DFT results

substitutional nitrogen impurity (N_O) in amorphous InGaZnO4 prepared by melt quenching at 3 K/ps, site: O, original bonds: O–In 2.06 Å, O–In 2.09 Å, O–In 2.10 Å by HISS (remark: a learned potential made the glass; not checked against measurements, and a related check on crystals missed; one site in one model) => Ec − ε(+1/−1) 1.19 eV, ε(+1/−1) − Ev 2.37 eV